amorphous ZrO2 sandwiched between TiN(001) electrodes with 5.2 additional O atoms/nm², O atom (bonded to 1 Ti at 1.97 Å and 2 Zr at 2.09 to 2.10 Å; 0.4 Å from the defect's centre; 2.0 Å into the amorphous ZrO2 from the electrode's outer plane) at an O vacancy (2.0 Å into the amorphous ZrO2 from the electrode's outer plane) in a stack by PBEsol ΔSCF on r²SCAN geometries (remark: atoms' shifts narrowly missed their lab check; one small model of the interface; includes a wider rearrangement of the stack; atoms move off their sites; the defect has rebonded away from its first site; the shift's zero is unsure by a few tenths of an eV) → core-level O 1s binding-energy shift (relative to the mean line 3 to 5.5 Å from the metal in the amorphous ZrO2 without the defect) 0.35 eV, initial-state part of the O 1s shift (relative to the mean line 3 to 5.5 Å from the metal in the amorphous ZrO2 without the defect) 0.53 eV, final-state (screening) part of the O 1s shift (relative to the mean line 3 to 5.5 Å from the metal in the amorphous ZrO2 without the defect) -0.18 eV
SiGe (F-43m) at a substitutional Be doping level of 7.3×10²⁰ cm⁻³ (Ge-site dopant fraction x = 3.12%), ordered alloy phase, periodic dopants in the neutral charge state, undoped r2SCAN lattice vectors, spin-orbit effects omitted by LAK on r²SCAN geometries (remark: not checked against measurements) → Fermi level below the valence band edge 0.414 eV, Fermi level below the conduction band edge 1.434 eV
amorphous indium-gallium oxide (3:1 In:Ga), O atom (bonded to 2 In and 1 Ga at 1.87 to 2.16 Å), sample 8, generated by quenching, no defect introduced by r2SCAN meta-GGA (remark: such values missed their lab check; a learned potential made the glass) → quadrupole coupling C_Q of ¹⁷O 4.21 MHz, field-gradient asymmetry η 0.68
the reaction IrCl* → Ir* + Cl* on Al/Ir-terminated IrAl(110) precovered with 6.8 Al(CH3) per nm², 1.02 nm² cell by r²SCAN+rVV10//rev-vdW-DF2 (remark: the same calculation in rev-vdW-DF2 missed its lab check on clean surfaces' barriers; the layer rearranges into a higher form than its reference, and a lower one may exist; an adsorbed state may be short-lived; only an estimate, as no saddle converged) → reverse activation barrier from the separately adsorbed products 0.22 eV
Ge(100)-(2×1), with one H on each dimer atom, etch step (*Ge)GeI3 → *GeI + GeI2(g) (GeI2 leaving; once the site has reacted with 2 HI), 1.28 nm² cell by transition-state theory on HSE06-D3(BJ)//r²SCAN+rVV10 with a ωB97M-V cluster correction (remark: r2SCAN+rVV10 missed its lab check on barriers; the products lie above the transition state) → log10 of the rate constant of crossing the barrier in s⁻¹ (25 °C) 2.8, log10 of the rate constant of crossing the barrier in s⁻¹ (250 °C) 7.2, log10 of the rate constant of crossing the barrier in s⁻¹ (600 °C) 9.5
cubic Y2O3 (space group Ia-3), F on O's site next to N on O's site, charge 0, atom: N with 4 Y at 2.20 to 2.27 Å, part of the defect by r2SCAN meta-GGA → Bader charge of N (ground state) -1.89 e
α-cristobalite SiO2(101) surface with 4.9 single silanol groups/nm², reaction Mg-O-H* + ZnEt2 → Mg-O-ZnEt* + C2H6 (next cycle's ligand exchange; following O-H* + MgCp2 → O-Mg(C5H5)* + CpH and then O-Mg(C5H5)* + H2O → O-Mg(OH)* + CpH; the grafted Mg is bonded to two O and one OH of the surface), cell area 1.63 nm² by HSE06-D3(BJ)//r²SCAN+rVV10 (remark: not checked against measurements; includes a rearrangement of the surface; other bonds change too; the starting surface has a lower form) → adsorption energy before reaction (negative if bound) -1.08 eV
ordered In0.25Al0.75P (space group #215), sodium incorporated on the aluminum sublattice, ordered alloy, at the chemical-potential limit that minimizes the defect formation energy, μ_Na = -0.77 eV and μ_Al = -1.24 eV referenced to the elements by r²SCAN with HSE06 band edges + a polaron self-interaction correction (remark: not checked against measurements) → formation energy with Fermi level at valence band top (charge -1) 3.73 eV
α-Al2O3 (space group #167), defect pair of hafnium incorporated on the aluminum sublattice and a native oxygen interstitial, charge 0, spin 1/2, about C1 symmetry, nucleus: Hf with 7 O at 2.00 to 2.21 Å, part of the defect, 3.8 Å from the atom with the most spin by r²SCAN on HSE06 geometries (remark: this charge is never the stable one) → net spin on the atom (in its Voronoi cell) 0.018 electrons
amorphous InGaZnO_x (In/Ga/Zn molar ratio 1/3/6), Zn atom (neighbours O at 1.96, 1.98 and 2.05 Å; H at 1.58 Å; nearest metal Zn at 2.87 Å; 1.58 Å from the defect) at interstitial H (charge -1; as H on metal; nearest metals Zn at 1.6 Å, In at 2.2 Å, Zn at 2.6 Å, Ga at 2.7 Å and Ga at 3.1 Å) by r2SCAN meta-GGA (remark: not checked against measurements; a learned potential made the glass; usually not the lowest form at this charge; includes a lasting rearrangement of the glass; without the cell's charged background, about 0.2 eV higher per unit of positive charge; with the core hole its sign may differ) → initial-state Zn 1s binding-energy shift (relative to its element's mean in the defect-free film) 0.47 eV, initial-state Zn 1s binding-energy shift (relative to the same atom without the defect) 0.15 eV
hexagonal La2O3 (space group P-3m1), interstitial H, charge -1, D3d symmetry by r2SCAN meta-GGA → mean distance from H to 6 O neighbours (for the defect's H, 70-site cell, one k-point) 2.559 Å, net spin moment 0 μB
CH3OH* → CH3O* + H* on Ir(111) precovered with 3.9 CO/nm², supercell area of 1.03 nm² by r²SCAN+rVV10//rev-vdW-DF2 (remark: the same calculation in rev-vdW-DF2 missed its lab check on clean surfaces' barriers; any barrier to entering the layer is left out) → energy of the transition state relative to the gas-phase reactant -0.03 eV
H_i near the HfO2/InP(001) interface with In termination, 0.5 Å into the amorphous HfO2 from interface 2, the lower cation-terminated (001) face of InP against HfO2, bonded to 1 H at charge +1, bonded to 1 Hf + 1 In at charge -1 by HSE06 hybrid DFT (remark: one site in one model; the defect moves or rebonds away from this site; a charge may be bound only by the small cell; this method missed its lab check) → effective correlation energy U (charge 0) -0.20 eV
amorphous indium-zinc oxide (1:3 In:Zn), In atom (bonded to 6 O at 2.12 to 2.37 Å), sample 5, generated by quenching, no defect introduced by HSE06 on r²SCAN geometries (remark: such values missed their lab check, which had only other elements; a learned potential made the glass) → quadrupole coupling C_Q of ¹¹⁵In 139 MHz
SiH2Cl2 adsorbate on Si-terminated Mo3Si(110) bearing 8.9 Cl atoms nm⁻², supercell area of 1.35 nm² by rev-vdW-DF2 (remark: this method missed its lab check on clean surfaces; it may split as it lands; an adsorbed state may be short-lived; it binds differently on the clean surface) → change in adsorption energy from the clean surface (positive if weaker) 1.29 eV
α-GaN, gold interstitial defect, charge +2, spin 1/2, about Cs symmetry, nucleus: N with 4 Ga at 1.92 to 1.95 Å, 2.91 Å from the atom with the most spin, mean of 2 alike by HSE06 hybrid DFT → isotropic ¹⁴N hyperfine coupling a 3.82 MHz, axial ¹⁴N hyperfine coupling b (A∥ = a + 2b) 1.79 MHz, net spin on the atom (in its Voronoi cell) 0.031 electrons, net s spin on the atom (in its PAW sphere) 0.002 electrons, net p spin on the atom (in its PAW sphere) 0.022 electrons
inward diffusion of B at the N-terminated ε-TaN(10-11) surface, 1.2 B atoms/nm², from its most stable site up to 2.15 Å deep to that 2.15 to 4.3 Å deep by rev-vdW-DF2 (remark: not checked against measurements; metastable, as a structure with a displaced host atom lies over 1 eV lower; the saddle leads to a state with a displaced host atom; not the effective barrier, as the route passes a lower minimum that would trap the atom) → energy of the saddle point relative to the starting site (without zero-point energy) 3.03 eV
bare (110) surface of GaAs, etch step (*As)2(*AsH)GaF → the surface without it + GaF(g) (GaF leaving; once the site has reacted with 1 HF), cell area 1.35 nm² by r²SCAN+rVV10 (remark: not checked against measurements; it's only for a move to another site) → reaction energy (to the adsorbed products, before desorption) 1.69 eV
NiSi deposited by thermal ALD on Ni/Si-terminated NiSi(010) (axes b < a < c), Ni(CH2CHCH2)Cp then Si2H6, doses: 10 Pa for 2 s then 100 Pa for 10 s, with 5 s purges by a mean-field microkinetic model on rev-vdW-DF2 (worse than guessing on published processes) (remark: this model missed its lab check; growth from the precursor alone may be false; the precursor already loosens a ligand as it lands; the model has no sink for the precursor's carbon, so any that stays limits growth; saturation is unsure, as dense layers rebuild the surface; by-products leave only because the model's crowding weakens their binding; self-limited growth, off the film's composition, with solid SiC favoured; not yet steady) → net Ni growth per cycle (100 °C) 2.0 atoms/nm², net Si growth per cycle (100 °C) 4.0 atoms/nm²
the reaction Si2H6* → 2 SiH3* on Si-terminated TaSi2(10-12) precovered with 11.8 Si per nm², 1.53 nm² cell by RPBE//rev-vdW-DF2 → reverse activation barrier from the separately adsorbed products 2.72 eV, energy of the transition state relative to the gas-phase reactant 1.53 eV
adsorbate-free Rh(111), band of the antisymmetric N-C stretch of CH3 bonded to N (mixed with the rock of CH3 bonded to N; the higher in wavenumber of 2 such; one mode per cell) at the reacting site before the step NMe2* + H* → HNMe2 (earlier: HNMe2 dissociates at a bond to H), 1.0 nm² surface cell by rev-vdW-DF2 → mean length of the stretching bonds 1.471 Å
Ti2AlC (space group P63/mmc), Ar trapped at a vacancy of Al by r²SCAN+rVV10 on rescaled r²SCAN geometries (remark: not checked against measurements) → log10 of the vacancies per host atom needed to trap half of the Ar (100 °C) -52.2, log10 of the vacancies per host atom needed to trap half of the Ar (400 °C) -29.5, log10 of the vacancies per host atom needed to trap half of the Ar (800 °C) -19.0
(110)-oriented silicon in which every top surface atom carries one H atom, etch step (*Si)(*SiH)2SiBr + HBr(g) → (*SiH)2SiBr2 + *SiH (HBr breaking the Si-Si back bond), cell area 1.25 nm² by HSE06-D3(BJ)//r²SCAN+rVV10 with a ωB97M-V cluster correction (remark: not checked against measurements) → adsorption energy before reaction (negative if bound) -0.21 eV, reaction energy (from the separated reactants to the product) -0.48 eV
bilayer of WSiGeN4 (N-Si-N-W-N-Ge-N from the bottom) on WSi2N4 in AbBcBbA CbBaBbC stacking, stacking listed bottom to top, anions in uppercase, layers strained to a common in-plane lattice constant by optB86b-vdW (remark: not checked against measurements) → valence band maximum relative to the vacuum above -5.748 eV, conduction band minimum relative to the vacuum above -3.906 eV
*CH3CH(CH3)OH → *CH3CH(CH2)OH + *H over Pt(111) by harmonic transition-state theory on r²SCAN+rVV10//rev-vdW-DF2 (remark: the same calculation in rev-vdW-DF2 missed its lab check on barriers) → log10 of the forward rate constant in s⁻¹ (200 °C) 5.7, log10 of the forward rate constant in s⁻¹ (300 °C) 6.9, log10 of the forward rate constant in s⁻¹ (400 °C) 7.7, log10 of the backward rate constant in s⁻¹ (300 °C, per site at unit coverages) 4.4, log10 of the reaction probability per collision from the gas (300 °C) -1.7
WC (space group #187), bound P–vacancy pair, with the vacancy on the W site,, P coordinated by 3 C and 1 W by PBEsol on rescaled r²SCAN geometries (remark: not checked against measurements; the small cell strains the interstitial, raising its energy) → binding energy of interstitial P to the vacancy (positive if they attract, without zero-point energy) 7.15 eV, binding energy of interstitial P to the vacancy (positive if they attract, with zero-point energy from r2SCAN) 7.20 eV
Nb2O5 in the amorphous state, reaction Nb-O + H2 → Nb-H + H-O of one molecule with one Nb-O bond, one bond chosen as representative, 1.89 Å long, coordination 7 O at the attacked Nb and 2 Nb at the leaving O, angle at that O 139° by r²SCAN+rVV10 (remark: a learned potential made the glass; other bonds change too; reducing the cations instead may be far more favourable; the attacked bond doesn't fully break) → zero-point correction to the transition-state energy (relative to the free gas and the empty glass) 0.15 eV, zero-point correction to the reaction energy (from the free gas and the empty glass) 0.28 eV
m-ZrO2, manganese incorporated on the zirconium sublattice, total spin moment of 3 μB in the 0 charge state and 4 μB in the -1 charge state by r²SCAN + one-dimensional multiphonon theory with HSE06 coupling (remark: the host also self-traps holes; other routes probably dominate; depends on where the coupling is taken; such values missed their lab check badly, and real capture can be far faster) → direct multiphonon capture cross-section at 300 K (hole capture at charge -1) 6.3e-16 cm²
RhSi (space group #62), tin incorporated on the rhodium sublattice, chemical-potential range limited by precipitation of the pure elements or by vacancies forming spontaneously, without other compounds as competing phases by r2SCAN meta-GGA (remark: not checked against measurements) → solution energy (Rh-rich, Sn from bulk Sn) 3.43 eV, solution energy (Si-rich, Sn from bulk Sn) 1.74 eV
inward diffusion of O at the Si-terminated C49-TiSi2(021) surface, axes a < c < b, the most weakly bound atom of an adsorbed layer of 4.9 O atoms/nm² (4 per cell), with the others left on the surface, from its most stable site up to 2.37 Å deep to that 2.37 to 4.73 Å deep by rev-vdW-DF2 (remark: not checked against measurements; the real surface would probably be partly covered by its own adatoms) → overall barrier (without zero-point energy) 1.71 eV, zero-point correction to the barrier -0.01 eV, rate prefactor (300 °C) 5.1e+12 s⁻¹
prereaction complex for gas-phase formation of Pt(C2H5)I(PF3)3 from Pt(PF3)3 and CH3CH2I by oxidative addition (OA), calculated as a singlet by ωB97X-D3(BJ) → C-I distance (bond that the reaction breaks) 2.13 Å, C-I Mayer bond order (bond that the reaction breaks) 1.00, Pt-C distance (bond that the reaction forms) 3.81 Å, Pt-C Mayer bond order (bond that the reaction forms) 0.00, Pt-I distance (bond that the reaction forms) 2.74 Å, Pt-I Mayer bond order (bond that the reaction forms) 0.39
4H-SiC, defect pair of scandium incorporated on the silicon sublattice and a hydrogen interstitial defect, energetically preferred configuration in each charge state by DD-r²SCAN (remark: not checked against measurements) → lowest principal value of the elastic dipole (positive if it expands the crystal) (charge 0) 12.2 eV, middle principal value of the elastic dipole (positive if it expands the crystal) (charge 0) 17.4 eV, highest principal value of the elastic dipole (positive if it expands the crystal) (charge 0) 18.8 eV